Calculated properties

Calculations on amorphous Al0.5Y0.5O1.09N0.27 on 4H-SiC with r2SCAN with hybrid band edges (remark: a learned potential made the glass; this method failed a lab check: barrier for electrons) yield a conduction band offset (insulator minus the semiconductor) of 0.501 eV.
With r2SCAN with HSE06 band edges, we obtain for InAlAs$_{2}$(110) covered by Mo$_{3}$Ge (remark: this method failed its lab check) a barrier height Φ$_{Bn}$ of 0.53 eV and a barrier height Φ$_{Bp}$ of 0.83 eV.
With r2SCAN with HSE06 band edges, we obtain for Sc5Si3 on GaN(0001) (remark: this method failed its lab check) a barrier height Φ$_{Bn}$ of 0.35 eV and a barrier height Φ$_{Bp}$ of 2.80 eV.
With r2SCAN+rVV10 with HSE06 band edges, we obtain for Fm-3m VN(100) on P21/m Zn3Mo2O9(001) (remark: this method failed a lab check: a barrier's change between two metals on one substrate) a barrier height Φ$_{Bn}$ of 1.24 eV and a barrier height Φ$_{Bp}$ of 3.17 eV.
Calculations on diamond(001) covered by ScCu$_{2}$Ga with r2SCAN with HSE06 band edges (remark: this method failed its lab check) yield a barrier height Φ$_{Bn}$ of 4.09 eV and a barrier height Φ$_{Bp}$ of 1.21 eV.
Calculations on Hf5Si3 on Si(001), with segregated W with r2SCAN with HSE06 band edges (remark: this method failed its lab check) yield a barrier height Φ$_{Bn}$ of 0.27 eV and a barrier height Φ$_{Bp}$ of 0.84 eV.
Calculations on AlN(10$\bar{1}$0) covered by TiRh$_{3}$ with r2SCAN with HSE06 band edges (remark: this method failed its lab check) yield a barrier height Φ$_{Bn}$ of 2.89 eV and a barrier height Φ$_{Bp}$ of 2.72 eV.
With r2SCAN with HSE06 band edges, we obtain for InAlAs$_{2}$(001) covered by NbC (remark: this method failed a lab check: a barrier's change between two contacts on one III–V crystal; this method failed a lab check: a barrier's change between two nitrides or other such compounds on Si or Ge) a barrier height Φ$_{Bn}$ of 0.66 eV and a barrier height Φ$_{Bp}$ of 0.70 eV.
Calculations on InGaAs$_{2}$(001) covered by ZrSi with r2SCAN with HSE06 band edges (remark: this method failed a lab check: a barrier's change between two contacts on one III–V crystal; this method failed a lab check: a barrier's change between two nitrides or other such compounds on Si or Ge) yield a barrier height Φ$_{Bn}$ of -0.14 eV and a barrier height Φ$_{Bp}$ of 0.66 eV.
With r2SCAN+rVV10 with HSE06 band edges, we obtain for CuAu(101) on ZnTiO3(10−14) (ilmenite structure) a barrier height Φ$_{Bn}$ of 1.51 eV.
With r2SCAN with HSE06 band edges, we obtain for AlAs(001) covered by MoSi$_{2}$ (remark: this method failed a lab check: a barrier's change between two contacts on one III–V crystal; this method failed a lab check: a barrier's change between two nitrides or other such compounds on Si or Ge) a barrier height Φ$_{Bn}$ of 0.91 eV and a barrier height Φ$_{Bp}$ of 1.08 eV.
Calculations on amorphous Zr0.6Hf0.4O2 on GaP with r2SCAN with hybrid band edges (remark: a learned potential made the glass; this method failed its lab check) yield a conduction band offset (insulator minus the semiconductor) of 1.153 eV and a valence band offset (barrier for holes from the semiconductor into the insulator) of 2.243 eV.
With r2SCAN+rVV10 with HSE06 band edges, we obtain for the Re(0001)/polar orthorhombic hafnia-type ZrO$_{2}$(100) interface a barrier height Φ$_{Bn}$ of 1.42 eV.
Calculations on Pd on ZnTe(001) with r2SCAN with HSE06 band edges (remark: this method failed a lab check: a barrier's change between two contacts on one III–V crystal; this method failed a lab check: a barrier's change between two nitrides or other such compounds on Si or Ge) yield a barrier height Φ$_{Bn}$ of 1.26 eV and a barrier height Φ$_{Bp}$ of 0.70 eV.
Calculations on RuAl(110) on Zr-ended SrZrO3(101) (orthorhombic perovskite structure) with r2SCAN+rVV10 with HSE06 band edges yield a barrier height Φ$_{Bn}$ of 2.30 eV.
With r2SCAN with HSE06 band edges, we obtain for β-Ga$_{2}$O$_{3}$(100) covered by CrP$_{2}$ (remark: this method failed its lab check) a barrier height Φ$_{Bn}$ of 1.39 eV and a barrier height Φ$_{Bp}$ of 2.80 eV.
With r2SCAN with HSE06 band edges, we obtain for ZnO(000$\bar{1}$) covered by WN (remark: this method failed its lab check) a barrier height Φ$_{Bn}$ of 2.15 eV and a barrier height Φ$_{Bp}$ of 0.34 eV.
Calculations on C2/m Nb6C5(11-1) on P3121 Te(10-10) with r2SCAN+rVV10 with HSE06 band edges (remark: this method failed a lab check: a barrier's change between two metals on one substrate) yield a barrier height Φ$_{Bn}$ of 0.24 eV and a barrier height Φ$_{Bp}$ of 0.17 eV.
Calculations on Si(110) covered by YZn$_{12}$ with r2SCAN with HSE06 band edges (remark: this method failed its lab check) yield a barrier height Φ$_{Bn}$ of 0.61 eV and a barrier height Φ$_{Bp}$ of 0.51 eV.
Calculations on CdSe(000$\bar{1}$) covered by ScSi with r2SCAN with HSE06 band edges (remark: this method failed a lab check: a barrier's change between two contacts on one III–V crystal; this method failed a lab check: a barrier's change between two nitrides or other such compounds on Si or Ge) yield a barrier height Φ$_{Bn}$ of -0.15 eV and a barrier height Φ$_{Bp}$ of 1.56 eV.
With r2SCAN with HSE06 band edges, we obtain for Pd2Ga on AlN(000-1) (remark: this method failed its lab check) a barrier height Φ$_{Bn}$ of 3.60 eV and a barrier height Φ$_{Bp}$ of 2.01 eV.
With r2SCAN+rVV10 with HSE06 band edges, we obtain for a Nb$_{3}$Se$_{4}$(10$\bar{1}$0)/ferroelectric orthorhombic ZrO$_{2}$(100) Schottky contact (remark: this method failed a lab check: a barrier's change between two metals on one substrate) a barrier height Φ$_{Bn}$ of 0.72 eV and a barrier height Φ$_{Bp}$ of 4.78 eV.
With r2SCAN+rVV10 with HSE06 band edges, we obtain for a Zr(10$\bar{1}$1)/SiC(110) [F$\bar{4}$3m] Schottky contact (remark: this method failed a lab check: a barrier's change between two metals on one substrate) a barrier height Φ$_{Bn}$ of 0.77 eV and a barrier height Φ$_{Bp}$ of 1.46 eV.
With r2SCAN with HSE06 band edges, we obtain for c-BN(001) covered by CoSi$_{2}$ (remark: this method failed its lab check) a barrier height Φ$_{Bn}$ of 3.09 eV and a barrier height Φ$_{Bp}$ of 2.70 eV.
With r2SCAN with HSE06 band edges, we obtain for Si(110) covered by Sc a barrier height Φ$_{Bn}$ of 0.36 eV and a barrier height Φ$_{Bp}$ of 0.76 eV. As measured, Sc on Si has a Schottky barrier for electrons of 0.3 eV (lightly doped n-type, diode saturation current). As measured, Sc on Si (amorphous, a-Si:H) has a Schottky barrier for holes of 0.97 eV (film, hydrogenated amorphous Si, p-type, no intentional insulating layer, dark I-V).
With r2SCAN with HSE06 band edges, we obtain for YPt2 on GaP(001) (remark: this method failed its lab check) a barrier height Φ$_{Bn}$ of 0.96 eV and a barrier height Φ$_{Bp}$ of 1.27 eV.
Calculations on GaN(0001) covered by PtZn with r2SCAN with HSE06 band edges (remark: this method failed its lab check) yield a barrier height Φ$_{Bn}$ of 1.55 eV and a barrier height Φ$_{Bp}$ of 1.60 eV.
Calculations on ZnTe(001) covered by PdSb with r2SCAN with HSE06 band edges (remark: this method failed its lab check) yield a barrier height Φ$_{Bn}$ of 1.26 eV and a barrier height Φ$_{Bp}$ of 0.70 eV.
Calculations on Fm-3m LuS(100) on P-4m2 AlInAs2(001) [zincblende (100)] with r2SCAN+rVV10 with HSE06 band edges (remark: this method failed a lab check: a barrier's change between two metals on one substrate) yield a barrier height Φ$_{Bn}$ of 0.36 eV and a barrier height Φ$_{Bp}$ of 1.03 eV.
With r2SCAN+rVV10 with HSE06 band edges, we obtain for a TiAl$_{3}$(101)/Sr$_{3}$GeO(100) Schottky contact (remark: this method failed a lab check: a barrier's change between two metals on one substrate) a barrier height Φ$_{Bn}$ of 0.66 eV and a barrier height Φ$_{Bp}$ of 0.00 eV.
With r2SCAN with HSE06 band edges, we obtain for diamond(111) covered by PtGe (remark: this method failed its lab check) a barrier height Φ$_{Bn}$ of 4.51 eV and a barrier height Φ$_{Bp}$ of 0.78 eV.
With r2SCAN+rVV10 with HSE06 band edges, we obtain for a Bi$_{2}$Ir$_{2}$O$_{7}$(111)/hexagonal Si$_{3}$N$_{4}$(0001) Schottky contact (remark: this method failed a lab check: a barrier's change between two metals on one substrate) a barrier height Φ$_{Bn}$ of 5.11 eV and a barrier height Φ$_{Bp}$ of 0.68 eV.